Calculated properties

Formula & Space group & Case & Method & Calculated smallest direct gap [eV] \\
\hline
2H-CuAlO2 & P63/mmc & (11-20) surface, 7.1 Å film & HSE06 & 2.961 \\